Calculated properties

[r2SCAN+rVV10] ZnWO4(110) deposited on Sr3SiO(100): work of separation per unit area = 2.13 J/m^2, shortest interatomic distance across the interface = 2.22 Å, interface dipole Δ = 2.15 eV
[r2SCAN+rVV10] MoSe2(0001) deposited on BaSiF6(11-20): work of separation per unit area = 0.27 J/m^2, shortest interatomic distance across the interface = 3.02 Å, interface dipole Δ = 0.01 eV
[r2SCAN+rVV10] IrO2(101) deposited on cubic GeTe(110) (remark: this method failed a lab check: work of separation): work of separation per unit area = 1.67 J/m^2
[r2SCAN+rVV10] Pnma La2TiO5(001) on F-43m ZnTe(110): work of separation per unit area = 0.47 J/m^2, shortest interatomic distance across the interface = 1.89 Å, interface dipole Δ = -1.41 eV
[r2SCAN+rVV10] Pt(100) deposited on BaNb2O6(021) (remark: this method failed a lab check: work of separation): work of separation per unit area = 0.83 J/m^2
[r2SCAN+rVV10] Ti5Se4(100) deposited on Sc2O3(110) (remark: this method failed a lab check: work of separation): work of separation per unit area = 0.90 J/m^2
[r2SCAN+rVV10] Pd4Se(110) deposited on RbLaS2(0001) (remark: this method failed a lab check: work of separation): work of separation per unit area = 0.99 J/m^2
[r2SCAN+rVV10] F-43m NbFeSb(110) on Pbca ZnSb(010): work of separation per unit area = 2.02 J/m^2, shortest interatomic distance across the interface = 2.38 Å, interface dipole Δ = -0.21 eV
[r2SCAN+rVV10] TiIr3(100) deposited on LaSe(100): work of separation per unit area = 2.86 J/m^2, shortest interatomic distance across the interface = 2.68 Å, contact potential V_c = 2.80 eV
[r2SCAN+rVV10] cubic TaN(100) deposited on HfS2(0001) (remark: this method failed a lab check: work of separation): work of separation per unit area = 1.28 J/m^2
[r2SCAN+rVV10] Cmcm ScSi(001) on R-3m MgAl2Se4(0001) (remark: this method failed a lab check: work of separation): work of separation per unit area = 0.31 J/m^2
[r2SCAN+rVV10] P63/mmc Nb2AlC(0001) on R-3m Ti5Al2C3(0001): work of separation per unit area = 5.13 J/m^2, shortest interatomic distance across the interface = 2.87 Å, contact potential V_c = 0.59 eV
[r2SCAN+rVV10] GaP(110) deposited on YScO3(100): work of separation per unit area = 1.41 J/m^2, shortest interatomic distance across the interface = 1.93 Å, interface dipole Δ = 1.35 eV
[r2SCAN+rVV10] GaSb(110) deposited on NaAlF4(010): work of separation per unit area = 0.16 J/m^2, shortest interatomic distance across the interface = 3.19 Å, interface dipole Δ = 0.17 eV
[r2SCAN+rVV10] Cu(111) in contact with Si2N2O(110) (remark: this method failed its lab check): interface separation energy = 1.64 J/m^2, effective work of adhesion min(W_sep, 2γ_metal) = 1.64 J/m^2, Young's contact angle = 97 deg
[r2SCAN+rVV10] Cc Cu2SiS3(010) on R-3m RbHoO2(10-14): work of separation per unit area = 1.01 J/m^2, shortest interatomic distance across the interface = 1.62 Å, interface dipole Δ = 2.65 eV